Simulation summary

manganese occupying nickel sites at a Σ7 (321)/[$\bar{1}$11] symmetrical tilt boundary in NiAl with the CsCl structure, with 3.26 solute atoms per square nanometre
functional: r2SCAN
shortest Mn-Al contact: 2.49 Å
shortest Mn-Ni contact: 2.58 Å
Bader partial charge on the Mn solute: -0.27 e
expansion normal to the boundary relative to the clean boundary: 0.10 Å
magnetic moment of the Mn impurity: 3.47 μ_B